* Ag4B3C (P-6m2, no. 187): SevenNet-0 (machine-learned potential) (remark: doubtful: the cell and its end members may not have kept one structure) alloy formation enthalpy from the P63/mmc parent compounds AgB and AgC -37.40 meV/atom